Task: estimate the r2SCAN+rVV10 result for a free-standing (101) film of 8 cation layers cut from polar orthorhombic (Pca21) HfO2 (polar axis c, at +1.5% biaxial strain, with 1 × (OH⁻ added on the positive face and H⁺ added on the negative face) per 37 Å² cell) (remark: not checked against measurements).
Answer: change from the bulk in the spacing between cation layers 1 and 2 (counted from the polarization's positive face) -23.6 %, change from the bulk in the spacing between cation layers 2 and 3 (counted from the polarization's positive face) 9.1 %, change from the bulk in the spacing between cation layers 3 and 4 (counted from the polarization's positive face) -2.4 %, change from the bulk in the spacing between cation layers 4 and 5 (counted from the polarization's positive face) 1.7 %, change from the bulk in the spacing between cation layers 5 and 6 (counted from the polarization's positive face) -2.1 % and change from the bulk in the spacing between cation layers 6 and 7 (counted from the polarization's positive face) 6.1 %